Computed values

PW91 run on ZrC2 in P6/mmm, on the lattice of ZrB2 finished: density of electronic states g(E) within roughly 0.2 eV on either side of the Fermi level = 0.327 states/eV per atom, mean Fermi speed = 7.897 10⁵ m/s
r²SCAN run on cubic CoAgAl₂ in Fm-3m, cubic (remark: without LO-TO splitting) finished: highest optical phonon frequency at Γ = 292 1/cm